## bare Cu(100), surface Cu atom (bonded to 8 Cu, and to Mo of the adsorbate; level with the adsorbate-free surface's top heavy atom) beside reacted MoO2Cl2 (split into ClMoO2 (on Cu) and Cl (on Cu)), coverage 0.99 per nm²
r²SCAN+rVV10 results
remark: other products may be lower
minimum Cu–Cu bond length: 2.44 angstrom
max. Cu-Cu bond distance: 2.65 angstrom
Cu–Mo bond length to the adsorbate: 2.44 angstrom